Q: What does optB86b-vdW on r2SCAN geometries give for Zn on Al's site in AuAl2 (Fm-3m) (remark: not checked against measurements)?
A: The solution energy (against bulk Zn and bulk Al) is 0.43 eV.

Task: estimate the LAK on r2SCAN geometries result for an O atom (neighbours Ga at 2.00 Å (which has 4 O), In at 2.15 Å (5 O), In at 2.24 Å (6 O), In at 2.39 Å (6 O); 2.19 Å from the defect) at an O vacancy (charge +2; the missing O was bonded to 1 In and 3 Ga; nearest metals Ga at 2.2 Å, Ga at 2.3 Å, Ga at 2.3 Å, In at 2.7 Å and Ga at 3.0 Å) in non-crystalline In-Ga oxide of metal composition In:Ga = 1:1 (remark: such values missed their lab check; a learned potential made the glass).
Answer: quadrupole coupling C_Q of ¹⁷O -1.76 MHz and field-gradient asymmetry η 0.56

Q: What does DFT (r2SCAN) give for BP (space group F-43m) doped with 6.7×10²⁰ cm⁻³ Se occupying 1.56% of the P sublattice (periodic neutral impurities, r2SCAN lattice of the undoped host, spin-orbit coupling neglected) (remark: the same calculation in HSE06 missed its lab check)?
A: The calculated change in the band gap on doping (between the host-like band edges) is -0.019 eV.

Q: What does HSE06-D3(BJ) on r2SCAN+rVV10 geometries give for a bilayer of α-In2Se3-type In2S3 (fourfold side down) on α-In2Se3-type In2S3 (fourfold side up) sliding from AcBbA BcCaB to AcBbA CaAbC stacking (under a vertical pressure of 8 GPa, sites lettered from the bottom, anions in capitals) (remark: not checked against measurements; a layer's own planes slip at some shifts, so it may keep its form only by symmetry)?
A: The change in the electrostatic potential step (vacuum above minus below) is -140.9 mV and the switchable 2D polarization (half the magnitude of the change in the vertical dipole per area) is 0.624 pC/m.

Task: estimate the r2SCAN+rVV10 result for Sn(NMe2)4 adsorbed on fluorinated rutile SnO2(110), with 4.7 terminal F and 4.7 bridging F per nm² (molecularly adsorbed at 0.78 per nm²) (remark: the gap nearly closes, so it's sensitive to the cell and method; at best metastable, as a reacted form is lower in r2SCAN+rVV10).
Answer: shortest bond from adsorbate Sn to surface F 2.30 Å, largest change in Sn-N bond length on adsorption 0.148 Å, largest change in C-N bond length on adsorption 0.019 Å and largest change in C-H bond length on adsorption -0.013 Å

Task: estimate the DD-RSH-CAM result for a fluorine interstitial defect in ferroelectric LiNbO3 (R3c, rhombohedral) (remark: the guest may have taken a host atom's site; this charge state isn't settled).
Answer: distance from the F atom to its nearest neighbour, Nb (charge +3) 2.07 Å, distance from the F atom to its nearest neighbour, Li (charge +2) 2.15 Å and distance from the F atom to its nearest neighbour, Li (charge +1) 2.08 Å

Task: estimate the r2SCAN on HSE06 geometries result for interstitial Ta in alpha-Al2O3 (R-3c) (charge 0, spin 1/2, about C1 symmetry, nucleus: Ta with 6 O at 2.16 to 2.22 Å and 2 Al at 2.31 Å, part of the defect and with the most spin) (remark: transition-metal guests' couplings missed their lab check; the orbital term is left out, and may be large; the isotropic part lacks core polarization; in a test radical the isotropic part was over 25% off the all-electron value).
Answer: axial ¹⁸¹Ta hyperfine coupling b (A∥ = a + 2b) 28.1 MHz

Task: estimate the r2SCAN on r2SCAN+rVV10 geometries result for a surface Ta atom (bonded to 10 Ta, and to Ti of the adsorbate; level with the adsorbate-free surface's top heavy atom) beside the adsorbed product of the step Ti(NMe2)4 → Ti(NMe2)3* + NMe2* on bare Ta(110) (coverage 0.81 per nm²) (remark: the product may have lower forms).
Answer: Bader charge of Ta (ground state) -0.30 e and Bader charge of Ta (with the core hole, counting its charge) -1.06 e